{"compound": "Langmuir–Hinshelwood step MoCl4* + BH2* → MoCl3* + BH2Cl* on Mo(111)", "method": "optB88-vdW//rev-vdW-DF2", "remark": "this method puts whole depositions too far uphill", "reaction energy (each species adsorbed separately) [eV]": -0.96}